Calculated properties

Calculations on the reaction N2H4* → 2 NH2* on Ru(0001) precovered with 1.3 hfac per nm² (1.59 nm² cell, hfac: hexafluoroacetylacetonate) with RPBE//rev-vdW-DF2 (remark: any barrier to entering the layer is left out) yield an energy of the transition state relative to the gas-phase reactant of -0.78 eV.

Calculations on the reaction Ir(EtCp)(cod)* → Ir(cod)* + (EtCp)* on Ir(211) precovered with 5.5 H per nm² (1.82 nm² cell, cod: 1,5-cyclooctadiene) with r2SCAN+rVV10//rev-vdW-DF2 (remark: the same calculation in rev-vdW-DF2 missed its lab check on clean surfaces' barriers; the barrier may be far too high, as the path may not begin at the reactant's lowest pose; any barrier to entering the layer is left out; DFT didn't follow the whole path) yield an energy of the transition state relative to the gas-phase reactant of -0.96 eV.

With optB88-vdW//rev-vdW-DF2, we obtain for (CH3)2NNH2* → CH3N(CH2)NH2* + H* on Mo(110) precovered with 10.7 CO/nm² (in-plane cell area 1.12 nm²) (remark: the same calculation in rev-vdW-DF2 missed its lab check on clean surfaces' barriers; the barrier may be too high, as the path starts above the reactants' lowest state; any barrier to entering the layer is left out; further bonds break past the saddle) an energy of the transition state relative to the gas-phase reactant of 0.17 eV.

Calculations on the reaction CoCp(CO)2* → Co(cyclo[CCHCHCHCH])(CO)2* + H* on Co/Si-terminated CoSi(100) precovered with 5.1 I per nm² (in-plane cell area 1.56 nm²) with RPBE//rev-vdW-DF2 (remark: the barrier may be too high, as the path starts above the reactants' lowest state) yield an energy of the transition state relative to the gas-phase reactant of 2.84 eV and an energy of the transition state less that on the clean surface, both relative to the gas of 3.30 eV.